Calculated properties

At the LAK level, lanthanum substituted for zirconium in a stack of orthorhombic Hf₀.₅Zr₀.₅O₂ sandwiched between TiN(111) electrodes with 5.6 extra oxygen atoms per square nanometer (2.9 Å from the electrode surface plane at interface 2, coordinated by 6 O, 6.3×10¹³ cm⁻²) (remark: one site in one model; the oxide holds a little charge at the Fermi level; only its sign was checked against measurements) shows a shift of the electron barrier (positive if the effective work function rises) of 0.13 eV.
According to LAK, Al on Ti's site in a stack of amorphous HfO2 between TiN(001) electrodes (in the electrode's outer plane at interface 1, at a site bonded to 5 N + 1 O, 8.6×10¹³ per cm²) (remark: one site in one model; only its sign was checked against measurements) has a shift of the electron barrier (positive if the effective work function rises) of -0.03 eV.
At the HSE06 level, a W vacancy in a stack of orthorhombic Hf0.5Zr0.5O2 between W(001) electrodes (interface 1, electrode-side interfacial plane, coordination 2 Hf + 8 W, 7.5×10^13 cm^-2) (remark: one site in one model; the defect moves or rebonds away from this site; only its sign was checked against measurements) shows a shift of the electron barrier (positive if the effective work function rises) of 0.29 eV.
At the LAK level, substitutional N on the O site in the TiN(001)/m-ZrO₂(010)/TiN(001) MIM stack, O-rich by 5.5 per nm² (d = 0.7 Å from the electrode's outermost plane, interface 1, 1 Ti + 2 Zr coordination, 9.2×10¹³ cm^-2) (remark: one site in one model; the defect moves or rebonds away from this site; includes another atom's leaving its site; includes a wider rearrangement of the stack; only its sign was checked against measurements) shows a shift of the electron barrier (positive if the effective work function rises) of 0.02 eV.
At the LAK level, an O vacancy in a stack of amorphous HfO2 between Pt(111) electrodes (3.7 Å from the electrode's outer plane at interface 2, in the amorphous HfO2, at a site bonded to 4 Hf, 9.9×10¹³ per cm²) (remark: one site in one model; includes another atom's leaving its site; includes a wider rearrangement of the stack; another form of the defect shifts it differently; run without spin; only its sign was checked against measurements) shows a shift of the electron barrier (positive if the effective work function rises) of -1.02 eV.
According to PBEsol, interstitial N in a stack of monoclinic HfO2(001) between Ti3AlC(001) electrodes (in the electrode's outer plane at interface 1, 7.5×10¹³ per cm²) (remark: one site in one model; the oxide holds a little charge at the Fermi level; only its sign was checked against measurements) has a shift of the electron barrier (positive if the effective work function rises) of -0.02 eV.